Ba$_{2}$LaO$_{6}$Ta [C2/m, no. 12] ((001) plane strained biaxially by -2%) was studied in r2SCAN+D3(BJ), where its calculated smallest valence-to-conduction band gap at the same k-point equals 4.285 eV.
Within MACE-MPA-0 (machine-learned potential), PtRh2Zn [Cmmm] is found to have a wavenumber of the lowest-lying optical phonon at the Brillouin zone centre (negative if imaginary) of 69.18 cm^-1.
MgO$_{2}$ [Cmcm, no. 63] was studied in MACE-MPA-0+D3(BJ) (machine-learned potential) (remark: without LO-TO splitting), where its top zone-centre optical mode equals 870 cm^-1.
Within DFT (PBEsol), TiZn$_{2}$Zr [P4mm, no. 99] is found to have a V/N of 17 A^3/atom.
Within r2SCAN meta-GGA, GePd$_{3}$PtSi$_{3}$ [P4mm, no. 99] is found to have a formation energy of -0.2 eV atom⁻¹.
Within DFT (PBEsol), Cd$_{2}$Mg$_{2}$S$_{3}$Te [Cm, no. 8] is found to have a V/N of 26 A^3/atom.
Within BEEF-vdW, Ge$_{2}$Pb$_{2}$Si [Cm, no. 8] is found to have a V/N of 31 A^3/atom.
C$_{6}$HfSi$_{2}$Ti$_{3}$ [P3m1, no. 156] was studied in DD-PBE0, where its calculated band gap equals 1.1 eV.
Y4GaAs5 [Imm2] was studied in DFT (PBEsol), where its bulk elastic modulus equals 43 GPa.
Within DFT (PBEsol), Mg2GeSiSb4 [I-4] (remark: doubtful) is found to have a relative permittivity ε$_{r}$ (electronic contribution, averaged over directions) of 14.87 and a long-wavelength refractive index n$_{∞}$ averaged over polarisation directions of 3.856.
Within r2SCAN meta-GGA, Al6PAs4Sb [P3m1] is found to have a V/N of 23 A^3/atom.
stannite-type CdCu$_{2}$Se$_{4}$Sn was studied in HSE06 hybrid DFT, where its calculated smallest valence-to-conduction band gap at the same k-point equals 0.722 eV. As measured, it has a band gap of 0.96 eV (tetragonal).